Simulation summary

Formula & Space group & Case & Theory & Result \\
\hline
InAlP₂ & P4̄m2 & K dopant on an In site & r²SCAN & net atomic charge of K from Bader analysis, defect charge state +1 0.76 e; net atomic charge of K from Bader analysis, defect charge state -1 0.73 e; net atomic charge of K from Bader analysis, defect charge state -2 0.71 e \\
Ga₃AlP₄ & P4̄3m & K in an interstitial position, an ordered alloy & r²SCAN & net atomic charge of K from Bader analysis, defect charge state +1 0.59 e \\